Compound, Space group, System, Functional, Volume per atom [Å³ per atom]
ordered AlP0.4As0.6, I-4m2, +1% uniaxial strain along [100], DFT (PBEsol), 22.0